First-principles data

r2SCAN+rVV10 run on Sr2ZrRuO6 (space group I4/m, #87), (001)-plane biaxial strain: -1.5% (remark: doubtful: the average over energy may be far from the value at the Fermi level itself, and can even change the other way) finished: electronic DOS in a window of about ±0.2 eV centered on the Fermi energy = 0.274 states/eV per atom
LAK run on Zr2CN (space group R-3m), +3% biaxial strain in the (0001) plane finished: electronic DOS in a window of about ±0.2 eV centered on the Fermi energy = 0.247 states/eV per atom, avg. Fermi velocity vF = 8.269 10⁵ m/s